Calculated properties

[DFT-r2SCAN] rhombohedral lithium niobate [No. 161], Se atom occupying an O lattice site (remark: this charge state isn't settled): QTAIM charge of the Se atom with the defect in the -1 charge state = -0.94 e